With rev-vdW-DF2, we obtain for cyclo[C(CH3)CH2CH2CHCH] adsorbed on Ru(0001) a sum of net atomic Bader charges over the adsorbate of -0.33 e, a work-function difference between the surface with and without the adsorbate, one adsorbate per 1.02 nm² of -1.01 eV and a top harmonic vibrational frequency of the adsorbed species of 3027 cm^-1.